DFT results

Calculations on Mn incorporated on the Ga sublattice adjacent to interstitial F (Mn_Ga–F_i) in gallium mononitride (GaN) (charge +2, spin 1/2, about Cs symmetry, nucleus: Ga with 4 N at 1.93 to 1.99 Å, 3.19 Å from the atom with the most spin, mean of 2 alike) with r²SCAN on HSE06 geometries (remark: may be spin-contaminated) yield a spin-up minus spin-down electron count in the atom's Voronoi cell of 0.009 electrons.
With PBEsol on HSE06 geometries, we obtain for a substitutional In atom adjacent to a substitutional Pt atom (In_Si–Pt_Si) in elemental silicon (Si) (charge 0, spin 1/2, about Cs symmetry, nucleus: Si with 1 Pt at 2.32 Å and 3 Si at 2.34 to 2.39 Å, 4.02 Å from the atom with the most spin, mean of 2 alike) a spin-up minus spin-down electron count in the atom's Voronoi cell of 0.057 electrons.
With hybrid DFT (HSE06), we obtain for Ti incorporated on the Hf sublattice adjacent to a Hf vacancy defect (Ti_Hf–Vac_Hf) in hafnon (hafnium(IV) silicate) (charge -1, spin 1/2, about C1 symmetry, nucleus: Si with 4 O at 1.58 to 1.66 Å, 3.21 Å from the atom with the most spin) (remark: this charge is never the stable one) a spin-up minus spin-down electron count in the atom's Voronoi cell of -0.001 electrons.
With hybrid DFT (HSE06), we obtain for Sr on Hf's site next to Ta on Hf's site in monoclinic HfO2 (space group P21/c) (charge -2, spin 1/2, about C1 symmetry, nucleus: Hf with 7 O at 2.05 to 2.23 Å, 3.4 Å from the atom with the most spin) a spin-up minus spin-down electron count in the atom's Voronoi cell of 0.008 electrons, a N_s↑ − N_s↓ in the atom's PAW sphere of 0.001 electrons and an integrated d spin density inside the atomic PAW sphere of 0.007 electrons.